Calculated properties

InZnMg₃ (C2/m, no. 12) by r2SCAN (remark: doubtful) -> DOS near E_F (about ±0.2 eV) 0.316 states/eV per atom
NiFeCaAs₂, (100)-cut slab, approximately 8 Å thick, with Sb on the outermost As sites by r2SCAN -> DOS near E_F (about ±0.2 eV) 0.405 states/eV per atom, spin polarisation near the Fermi level -2.86 %, largest single-site spin moment (m_max) 2.795 μ_B
Sc2Pt2Ga3Al (Cm), (010) surface, 10.5 Å film by v2-sregTM -> DOS near E_F (about ±0.2 eV) 0.501 states/eV per atom
SnGa₆ (P4/nbm, no. 125), (101) face, slab thickness = 9.4 Å by WC -> DOS near E_F (about ±0.2 eV) 0.433 states/eV per atom
PdNi5 (P-62m), (10-10) surface, 3.8 Å film by LDA -> DOS near E_F (about ±0.2 eV) 1.844 states/eV per atom, spin polarisation near the Fermi level -81.56 %, largest single-site spin moment (m_max) 0.802 μ_B
Co3Si (Pmmn), (100) surface, 7.9 Å film by r2SCAN+rVV10 -> DOS near E_F (about ±0.2 eV) 0.581 states/eV per atom, spin polarisation near the Fermi level -46.67 %, largest single-site spin moment (m_max) 1.720 μ_B
CrNb₅ (Cmmm, no. 65), (010) face, slab thickness = 6.7 Å by PBEsol (remark: doubtful) -> DOS near E_F (about ±0.2 eV) 1.249 states/eV per atom
magnesium metagermanate, (110)-cut slab, approximately 8 Å thick, with Se on the outermost O sites by PBEsol+D3 -> DOS near E_F (about ±0.2 eV) 0.099 states/eV per atom